[GGA-PBEsol] Cu3PSe4 (Pmn21), +3% uniaxial strain along [100]: energy relative to the unstrained cell = 4.069 meV/atom, uniaxial stress, positive in tension = 2.171 GPa
[SevenNet-l3i5 (machine-learned potential)] BaCu2O2 (I41/amd), uniaxial strain ∥ [001]: +1%: energy relative to the unstrained cell = 0.473 meV/atom, uniaxial stress, positive in tension = 0.925 GPa
[PET-OMat-S (machine-learned potential)] LaRhPdSbAs (P4/nmm), (001) biaxial strain, ε = -3%: energy relative to the unstrained cell = 16.63 meV/atom, mean in-plane stress, positive in tension = -4.261 GPa
[PET-OMat-S+D3(BJ) (machine-learned potential)] K2LiAg3V2O8 (P-4), +2% biaxial strain in the (001) plane: energy relative to the unstrained cell = 2.121 meV/atom, mean in-plane stress, positive in tension = 1.255 GPa
[PET-MAD-S 1.6 (machine-learned potential)] TaPt6Pb (Amm2), ε_biax = +1% in the (100) plane, all other strains zero: energy relative to the unstrained cell = 3.834 meV/atom, mean in-plane stress, positive in tension = 3.619 GPa
[SevenNet-l3i5 (machine-learned potential)] Sc2S3 (Fddd), uniaxial strain ∥ [001]: -1.6%: energy relative to the unstrained cell = 1.675 meV/atom, uniaxial stress, positive in tension = -1.568 GPa
[GGA-PBEsol] beta-Li3TaO4 (C2/c), -3% uniaxial strain along [100], other dimensions held: energy relative to the unstrained cell = 4.639 meV/atom, uniaxial stress, positive in tension = -4.916 GPa
[GGA-PBEsol] CuGaTi2O6 (R3), ε_biax = -3.6% in the (10-10) plane, all other strains zero: energy relative to the unstrained cell = 39.63 meV/atom, mean in-plane stress, positive in tension = -18.48 GPa